Compound & Symmetry & System & Theory & Remark & Result & observed \\
\hline
orthorhombic Mg5CdTeS2Se3 & Pmm2 & - & PET-OMat-S (machine-learned potential) & - & B0 61 GPa & - \\
tetragonal Sc2AsSe & P4/mmm & - & HSEsol & - & calculated electronic band gap 0.0 eV & - \\
orthorhombic W5Ag & Cmmm & (001) in-plane biaxial strain of -2% & PBEsol & - & DOS within ~0.2 eV of EF 0.804 states/eV per atom; strain energy 19.68 meV/atom; ⟨σ∥⟩ (tension positive) -10.48 GPa & - \\
PbCd3Se3Te & Pmm2 & +3% biaxial strain in the (010) plane & MACE-MPA-0+D3(BJ) (machine-learned potential) & - & volume per atom 34 Å3/atom & - \\
cubic BaSr3O4 & Pm-3m & (001) in-plane biaxial strain of +1% & LDA+SOC & - & strain energy 2.187 meV/atom; ⟨σ∥⟩ (tension positive) 1.974 GPa & - \\
Sr3Ca3SnS8 & R-3m & +3% uniaxial strain along [11-20] & PBEsol & doubtful & orientationally averaged electronic relative permittivity εr,∞ 5.072; directionally averaged long-wavelength refractive index 2.252 & - \\
CuSnP2 & I-42d & - & SCAN & - & DOS within ~0.2 eV of EF 0.492 states/eV per atom & - \\
rhombohedral As2SSe2 & R-3m & (0001) in-plane biaxial strain of -0.75% & LDA & - & strain energy 1.025 meV/atom; ⟨σ∥⟩ (tension positive) -1.066 GPa & - \\
tetragonal Ba2TaSnO6 & P4/mmm & - & HISS & - & volume per atom 14 Å3/atom & - \\
CoIrAg & I4mm & - & PBEsol+DMFT & - & largest persistent d-electron local moment in the paramagnet 0.916 μ_B; highest instantaneous on-site magnetic moment of the d electrons 1.681 μ_B; quasiparticle mass enhancement 1/Z 1.875 & - \\
Ir2PtNi & I-4m2 & +1.5% biaxial strain in the (001) plane & HSEsol & without LO-TO splitting & ω_max(Γ) 239 cm^-1 & - \\
tetragonal Cs2SrF4 & I4/mmm & +1% (001) biaxial strain, out-of-plane dimension fixed & PBEsol+D3(BJ) & without LO-TO splitting & ω_max(Γ) 407 cm^-1 & - \\
trigonal nickel diselenide & P-3m1 & (0001) in-plane biaxial strain of -2.4% & r2SCAN+D3(BJ) & - & cell parameter a 3.456 angstrom; lattice constant c 5.127 angstrom; theoretical density 6.784 g/cm^3; mean nearest-neighbour (NN) spacing 2.357 angstrom; minimum distance from Ni to its nearest neighbors 2.357 angstrom; first-shell Ni bond distance (max.) 2.357 angstrom & unstrained NiSe2 (Pa-3): density 6.7948 g/cm³ (300 K) \\
Sr2ScNbO6 & R-3 & - & HSE06 & - & calculated electronic band gap 4.6 eV & - \\
layered LiMoO2 & R-3m & pressure: 6 GPa & r²SCAN & - & DOS within ~0.2 eV of EF 0.230 states/eV per atom; average band velocity magnitude at EF 6.884 10⁵ m/s & - \\
orthorhombic Rb2CdO2 & Ibam & - & LDA & - & E_f -1.2 eV per atom & - \\
monoclinic RbPS2 & Cc & - & PBEsol & - & E_f -0.7 eV per atom & - \\
monoclinic HgZn4SeTe4 & Cm & - & PET-OMAD-S (machine-learned potential) & - & volume per atom 28 Å3/atom & - \\
hexagonal LaPdSn & P-62m & +4.5% [11-20] uniaxial strain & LDA (VWN) & - & DOS within ~0.2 eV of EF 0.309 states/eV per atom & - \\
rhombohedral Cu3S2 & R32 & - & r²SCAN & without LO-TO splitting & ω_max(Γ) 306 cm^-1 & - \\
trigonal Sn2SiC & P3m1 & +2% [0001] uniaxial strain & mBEEF & - & calculated electronic band gap 0.0 eV & - \\
BaSm2O3 & P-3m1 & on the lattice of BaLa2O3 & LDA+U & - & DOS within ~0.2 eV of EF 0.923 states/eV per atom; near-EF spin polarization 83.84 %; maximum atom-resolved spin moment 5.599 μ_B & - \\
orthorhombic GaAlNSb & Pmn21 & - & r²SCAN & doubtful: it relaxed to a cell whose proportions differ from the given one's by over 8% & DOS within ~0.2 eV of EF 0.265 states/eV per atom & - \\
orthorhombic CdSnPAs & I212121 & - & revTPSS & doubtful: the gap is so narrow that the bands may be crossed or inverted & calculated minimum vertical band gap 0.114 eV & - \\
TeICl & P1 & - & optPBE-vdW & - & volume per atom 37 Å3/atom & - \\
orthorhombic CoPtCu & Imm2 & - & r²SCAN & - & E_f -0.1 eV per atom & - \\
Na2MgBrClI2 & Immm & - & LDA & - & me* 0.46 mₑ & - \\
hexagonal Zr2PdN & P63/mmc & - & PET-MAD-S 1.6 (machine-learned potential) & without LO-TO splitting & ω_max(Γ) 487 cm^-1 & - \\
AlB2N3 & Cm & - & LDA & - & volume per atom 8 Å3/atom & - \\
monoclinic MgRuO4Cl & C2/m & - & r²SCAN & - & E_f -1.3 eV per atom & - \\
monoclinic YAgO2 & P2/m & - & PBEsol & without LO-TO splitting & ω_max(Γ) 557 cm^-1 & - \\
Ba2ScTaO6 & P4/mmm & - & SevenNet-0 (machine-learned potential) & - & elastic stiffness coefficient c44 88.25 GPa; polycrystalline Poisson's ratio ν (Hill average) 0.248; longitudinal wave velocity of the polycrystalline aggregate 6.104 km s⁻¹; transverse sound velocity vt of the polycrystalline aggregate 3.535 km s⁻¹; Debye temperature from elastic constants 479.9 K & - \\